DFT results

When Mn2InO5 (Pbam) is calculated with r²SCAN+U, the energy separation to the next valence band of the same spin is 0.29 eV. When Cu2TiF8 (C2/m) is calculated with r²SCAN, the energy separation to the next valence band of the same spin is 0.02 eV. We ran r²SCAN+U on Ba3CoNb2O9 (P-3m1) and found that its energy separation to the next valence band of the same spin is 0.02 eV. We ran r²SCAN+U on Ti4VO8 (P1) and found that its energy separation to the next valence band of the same spin is 0.01 eV. When KBeCrS3 (Cmcm) is calculated with r²SCAN, the energy separation to the next valence band of the same spin is 0.01 eV. We ran r²SCAN+U on Na5Mo2F13 (C2/m) and found that its energy separation to the next valence band of the same spin is 0.00 eV. When Rb2NpI2Br4 (C2/m) is calculated with r²SCAN+rVV10, the energy separation to the next valence band of the same spin is 0.13 eV. When Ba3Cr2ZrO9 (C2) is calculated with r²SCAN+U, the energy separation to the next valence band of the same spin is 0.03 eV.